First-principles data

Task: estimate the ωB97M-V//ωB97X-D3(BJ) result for gaseous BiO (name: bismuth monoxide).
Answer: Bi 6p character of the added electron's orbital in the geometry-optimised anion 76 %, O 2p character of the added electron's orbital in the geometry-optimised anion 21 % and rms radius of the added electron's orbital at the anion equilibrium geometry 2.0 Å

Task: estimate the ωB97M-V/SMD//B3LYP-D4 result for the Si–C bond-breaking reaction of Si(OH)3-CH2Si(OH)3 (a cluster modeling SiC or SiCO) with OH⁻ in water (extra explicit waters: 3, etchant: 1 M, mechanism: associative) (remark: this method missed its lab check).
Answer: ΔG‡ component at 25 °C from the electronic energy in vacuum 85.1 kJ mol⁻¹, continuum solvation contribution to the Gibbs energy of activation at 25 °C 14.8 kJ mol⁻¹, ZPE correction to the activation free energy at 25 °C -2.5 kJ mol⁻¹, thermal enthalpy correction to ΔG‡ (excluding ZPE) at 25 °C -0.1 kJ mol⁻¹ and activation entropy term −TΔS‡ at 25 °C 0.2 kJ mol⁻¹

Task: estimate the rev-vdW-DF2 result for SiFI2_ads → SiFI_ads + I_ads on silicon-terminated TiSi2(111) with the C54 structure.
Answer: d_TS(Si-I), breaking bond 3.31 Å, imaginary frequency of the transition state (magnitude, rigid slab) 25 cm⁻¹, net Bader charge on the adsorbate in the activated complex -0.56 e and zero-point energy contribution to the forward activation barrier 0.00 eV

Task: estimate the r2SCAN result for an O atom (bonded to 3 In; to 4 In without the defect; 2.69 Å from the defect) at an O vacancy holding one H (charge +1; as H on metal; the missing O was bonded to 3 In and 1 Ga; nearest metals In at 2.1 Å, In at 2.4 Å, In at 2.5 Å, Ga at 3.2 Å and Ga at 3.4 Å) in amorphous In-Ga oxide (In:Ga = 3:1) (remark: not checked against measurements; a learned potential made the glass; includes a lasting rearrangement of the glass; without the cell's charged background, about 0.2 eV higher per unit of positive charge; with the core hole its sign may differ).
Answer: initial-state O 1s core-level binding energy shift relative to the O average in the defect-free film -0.19 eV and O 1s binding energy shift in the initial-state approximation, relative to the same atom without the defect -0.28 eV